Simulation summary

When Be<sub>3</sub>SiB<sub>2</sub> (No. 122) is calculated with DFT (r2SCAN), the heat of formation is -0.06 eV atom⁻¹.
We ran DFT (r2SCAN) on LiCrS<sub>2</sub> (No. 186) and found that its current spin polarization along the optimal direction is 0.00 %, its max. AM spin splitting is 0.00 eV, its average altermagnetic spin splitting is 0.000 eV and its energy of the lowest non-altermagnetic order relative to the lowest altermagnetic order is -1.5 meV per magnetic atom.
When Al<sub>3</sub>RhO<sub>6</sub> (No. 146) is calculated with r2SCAN+rVV10, the total magnetic moment per atom is 0.00 μB/atom.
When KAl2TaO6 (C2/m) (no spin) is calculated with DFT (r2SCAN), the heat of formation is -3.06 eV atom⁻¹.